{"compound": "zinc telluride", "system": "migration of the bromine interstitial, 1- charge state", "method": "RPA+ on HSE06's orbitals", "remark": "this method missed its lab check", "3D migration barrier [eV]": 0.87}
{"compound": "Mg4B6O13 (1 1 0)", "space_group": "I-43m, No. 217", "system": "terminated by a half-occupied layer of B, with 2 O beneath, from the bulk band edges", "method": "DFT-r2SCAN", "ionisation energy [eV]": 7.8}
{"compound": "BaTe4O9", "space_group": "C2/c, No. 15", "system": "Cl_O center, 8f site at (0.11, 0.26, 0.43), most favorable growth conditions for the defect", "method": "r²SCAN with HSE06 band edges", "formation energy at the VBM for charge state +1 [eV]": -0.65, "formation energy at the VBM for charge state 0 [eV]": 1.97, "formation energy at the VBM for charge state -1 [eV]": 4.20}
{"compound": "Ca2RhCuIn (0 1 0)", "space_group": "Imm2, No. 44", "system": "Ca-terminated, with RhCuIn beneath", "method": "DFT-r2SCAN", "mean of the two principal surface stresses (tension positive) [N/m]": 1.3}
{"compound": "Cu2ZnGeSe2S2", "space_group": "Pmn21, No. 31", "system": "Sb_Ge center", "method": "DFT-HSE06", "(+/0) donor level above the valence band [eV]": 0.69, "(+/0) donor level below the conduction band [eV]": 0.76, "(0/-) acceptor level above the valence band [eV]": 1.09, "(0/-) acceptor level below the conduction band [eV]": 0.37}
{"compound": "AgRhF6 (1 1 1)", "space_group": "P-1, No. 2", "system": "terminated by 0.5 F (out of AgRhF2), with a half-occupied layer of F, a half-occupied layer of AgRhF2, a half-occupied layer of F, 2 F, AgRhF1.5 (out of AgRhF2) and 2 F beneath, from the bulk band edges", "method": "DFT-r2SCAN", "electron affinity χ [eV]": 7.9}
{"compound": "Co2Mn0.25Ti0.75Sn", "space_group": "Fm-3m", "system": "random alloy", "method": "DFT-r2SCAN", "formation energy per atom [eV/atom]": -0.3}
{"compound": "Rb6InP3S14", "space_group": "C2/c, No. 15", "system": "F_S center, frac. coords [0.07, 0.05, 0.35], Wyckoff symbol 8f", "method": "DFT-HSE06", "(+/-) transition level above the valence band [eV]": 2.05, "(+/-) transition level below the conduction band [eV]": 1.01}
{"compound": "CaFeO2Cl (2 0 -1)", "space_group": "C2/m, No. 12", "system": "OCl-terminated, with Fe beneath, from the bulk band edges", "method": "r²SCAN+U", "ionisation energy [eV]": 6.3}
{"compound": "tungstenite (tungsten(IV) sulfide)", "space_group": "P63/mmc, No. 194", "system": "Va_S-Va_W associate", "method": "DFT-HSE06", "remark": "a lower state of v_S–v_W(-1) may be missing", "association energy for (Va_S-Va_W) (q = -1) formed from Va_S (q = 0) + Va_W (q = -1) (energy released on pairing) [eV]": 2.06}
{"compound": "delafossite silver aluminium oxide (01-12)", "space_group": "R-3m, No. 166", "system": "O-terminated, with AgAl beneath", "method": "DFT-r2SCAN", "calculated electronic band gap of the surface [eV]": 1.55}
{"compound": "Ti4GeSi3", "space_group": "P21/m, No. 11", "system": "Va_Ti (q = 0) center, Wyckoff 2e, x = 0.37, y = 0.25, z = 0.34, titanium-rich growth conditions", "method": "DFT-r2SCAN", "defect formation energy without geometry optimisation [eV]": 3.34, "change in total magnetic moment [μB]": 0.0}